Calculated properties

* TlPt3 (Pm-3m, No. 221): LDA density of electronic states g(E) within roughly 0.4 eV on either side of the Fermi level 0.707 states/eV per atom, maximum phonon frequency at Γ (simulation cell) 177.9 1/cm
* MoHfGe (Pnma, No. 62), (010) in-plane biaxial strain of -0.5%: HISS density of electronic states g(E) within roughly 0.4 eV on either side of the Fermi level 0.284 states/eV per atom, ΔE vs. the undeformed cell 0.682 meV/atom, average in-plane stress (tensile positive) -1.389 GPa
* Au3Nb4 (P6/mmm, No. 191): HSE06 density of electronic states g(E) within roughly 0.4 eV on either side of the Fermi level 0.774 states/eV per atom
* Nb2Zr3MoN6 (P-6m2, No. 187): optB88-vdW density of electronic states g(E) within roughly 0.4 eV on either side of the Fermi level 0.452 states/eV per atom